rigid-ion Morse (force field) gives ordered Mg0.25Zn0.75O [No. 38] (-2.4% [010] uniaxial strain) an E_strained − E_unstrained of 2.202 meV/atom and an axial stress under uniaxial loading (tensile positive) of -2.581 GPa. DFT (PBE) predicts that GeSi2O6 [No. 5] (applied [100]–[010] shear of +4.5%) has an E_strained − E_unstrained of 2.566 meV/atom and a τ_shear of 1.325 GPa. r2SCAN+D3(BJ) gives KO3Br [No. 160] (+2.4% [1-100] uniaxial strain) an E_strained − E_unstrained of 1.166 meV/atom and an axial stress under uniaxial loading (tensile positive) of 0.922 GPa. CHGNet 0.3.0 (machine-learned potential) predicts that Sr2CrReO6 [Fm-3m] (+3% biaxial strain in the (111) plane, other dimensions held) has an E_strained − E_unstrained of 17.48 meV/atom and a half-trace of the in-plane stress tensor (compression negative) of 7.179 GPa. DFT-LDA gives LiI [Fm-3m] (-3% biaxial strain in the (001) plane) an E_strained − E_unstrained of 8.777 meV/atom and a half-trace of the in-plane stress tensor (compression negative) of -2.052 GPa. MACE-MPA-0+D3(BJ) (machine-learned potential) predicts that CdZnTe2 [Cm] (+3% biaxial strain in the (001) plane) has an E_strained − E_unstrained of 9.684 meV/atom and a half-trace of the in-plane stress tensor (compression negative) of 1.589 GPa. PBE+D3 gives RbNaHI [No. 99] (-1% [001] uniaxial strain) an E_strained − E_unstrained of 0.293 meV/atom and an axial stress under uniaxial loading (tensile positive) of -0.277 GPa. rigid-ion Morse (force field) gives Li8SiGeO8 [Amm2] (-0.8% uniaxial strain along [010]) an E_strained − E_unstrained of 0.227 meV/atom and an axial stress under uniaxial loading (tensile positive) of -0.949 GPa. DFT (PBEsol) predicts that YAl3Ga2N6 [No. 156] ((0001) plane strained biaxially by -3.6%) has an E_strained − E_unstrained of 46.41 meV/atom and a half-trace of the in-plane stress tensor (compression negative) of -22.61 GPa. PET-OMat-S (machine-learned potential) predicts that TaNbCo4 [F-43m] (+2% uniaxial strain along [001], other dimensions held) has an E_strained − E_unstrained of 4.900 meV/atom and an axial stress under uniaxial loading (tensile positive) of 6.062 GPa. DFT (PBE) predicts that Na2HCl [No. 166] ((10-10) plane strained biaxially by +1%) has an E_strained − E_unstrained of 0.408 meV/atom and a half-trace of the in-plane stress tensor (compression negative) of 0.391 GPa. RPBE predicts that ordered Sn0.25Ge0.75 [No. 164] ((0001) plane strained biaxially by -0.8%) has an E_strained − E_unstrained of 1.426 meV/atom and a half-trace of the in-plane stress tensor (compression negative) of -0.973 GPa. r2SCAN+D3(BJ)-ATM gives K3TaO8 [No. 121] ((001) plane strained biaxially by -0.75%) an E_strained − E_unstrained of 0.640 meV/atom and a half-trace of the in-plane stress tensor (compression negative) of -0.930 GPa. bond-order (force field) predicts that Cd6Te5Se [P31m] (+1.6% biaxial strain in the (0001) plane) has an E_strained − E_unstrained of 3.869 meV/atom and a half-trace of the in-plane stress tensor (compression negative) of 1.165 GPa. WC gives TaVO5 [No. 31] ((010) plane strained biaxially by -0.8%) an E_strained − E_unstrained of 1.910 meV/atom and a half-trace of the in-plane stress tensor (compression negative) of -3.058 GPa. DFT (PBEsol) predicts that Cs2HfS3 [No. 11] (-0.75% [001] uniaxial strain) has an E_strained − E_unstrained of 0.245 meV/atom and an axial stress under uniaxial loading (tensile positive) of -0.328 GPa. r2SCAN meta-GGA predicts that a sheet of WS2 (+2% biaxial strain in its plane) has an E_strained − E_unstrained of 13.09 meV/atom and an average in-plane stress (tensile positive) of 3.561 N/m. PBE+D3(BJ) predicts that TiZrS4 [P3m1] (+1.5% uniaxial strain along [11-20], other dimensions held) has an E_strained − E_unstrained of 1.749 meV/atom and an axial stress under uniaxial loading (tensile positive) of 2.002 GPa. PET-MAD-S 1.6 (machine-learned potential) predicts that SnS2 [No. 227] (+1% [110] uniaxial strain) has an E_strained − E_unstrained of 0.497 meV/atom and an axial stress under uniaxial loading (tensile positive) of 0.693 GPa. DFT (PBE) gives ordered In0.5Al0.5As0.5Sb0.25P0.25 [No. 6] (+2% (100) biaxial strain, out-of-plane dimension fixed) an E_strained − E_unstrained of 8.034 meV/atom and a half-trace of the in-plane stress tensor (compression negative) of 2.280 GPa. DFT (PBE) predicts that PbCdSeTe [No. 160] ((0001) plane strained biaxially by -0.5%) has an E_strained − E_unstrained of 0.357 meV/atom and a half-trace of the in-plane stress tensor (compression negative) of -0.344 GPa. PET-OMAD-S (machine-learned potential) gives Ta2ZnSn [No. 47] ((001) plane strained biaxially by +1.6%) an E_strained − E_unstrained of 8.309 meV/atom and a half-trace of the in-plane stress tensor (compression negative) of 4.730 GPa. PET-MAD-S 1.6+D3(BJ) (machine-learned potential) predicts that B6O [No. 166] (+0.8% [1-100] uniaxial strain) has an E_strained − E_unstrained of 0.794 meV/atom and an axial stress under uniaxial loading (tensile positive) of 4.231 GPa. EAM (force field) predicts that Ni3Fe [No. 166] ((0001) plane strained biaxially by +1%) has an E_strained − E_unstrained of 2.392 meV/atom and a half-trace of the in-plane stress tensor (compression negative) of 3.365 GPa. TPSS gives rock-salt YbSe [Fm-3m] (+3% biaxial strain in the (001) plane) (remark: 4f levels left out) an E_strained − E_unstrained of 18.46 meV/atom and a half-trace of the in-plane stress tensor (compression negative) of 3.572 GPa. Vashishta (force field) gives 21R-SiC (applied [0001]–[1-100] shear of +2.25%) an E_strained − E_unstrained of 2.055 meV/atom and a τ_shear of 2.786 GPa. DFT (PBE) gives epsilon-FeSi [P213] (+0.5% biaxial strain in the (111) plane) an E_strained − E_unstrained of 0.762 meV/atom and a half-trace of the in-plane stress tensor (compression negative) of 2.279 GPa. PET-OMAD-S (machine-learned potential) predicts that CuGaSTe [No. 24] ((010) plane strained biaxially by -0.8%) has an E_strained − E_unstrained of 0.676 meV/atom and a half-trace of the in-plane stress tensor (compression negative) of -0.593 GPa. GFN1-xTB (tight binding) predicts that ordered In0.75Al0.25P [No. 160] ((0001) plane strained biaxially by -1%) has an E_strained − E_unstrained of 2.036 meV/atom and a half-trace of the in-plane stress tensor (compression negative) of -1.280 GPa. DFT (PBEsol) gives ordered InP0.25As0.25Sb0.5 [No. 8] ((001) plane strained biaxially by +2%) an E_strained − E_unstrained of 5.676 meV/atom and a half-trace of the in-plane stress tensor (compression negative) of 1.486 GPa. DFT (PBE) predicts that YIn2GaO6 [R3] (+2% uniaxial strain along [1-100], other dimensions held) has an E_strained − E_unstrained of 3.957 meV/atom and an axial stress under uniaxial loading (tensile positive) of 4.893 GPa. EAM (force field) gives hcp Cu [P63/mmc] (-1% biaxial strain in the (0001) plane) an E_strained − E_unstrained of 1.995 meV/atom and a half-trace of the in-plane stress tensor (compression negative) of -2.768 GPa.